* In3NP2 in P3m1: DFT (PBEsol) (remark: without LO-TO splitting) highest zone-center phonon frequency 491 cm-1
* fluorite-type AuGa$_2$, P = 5 GPa: DFT (PBEsol) (remark: without LO-TO splitting) highest zone-center phonon frequency 168 cm-1
* AlB2-type MgB$_2$, P = 10 GPa: DFT (PBEsol) (remark: without LO-TO splitting) highest zone-center phonon frequency 719 cm-1
* Sc$_3$InB in Pm-3m, #221, with the lattice vectors of Sc$_3$InN: DFT (PBEsol) (remark: without LO-TO splitting) highest zone-center phonon frequency 542 cm-1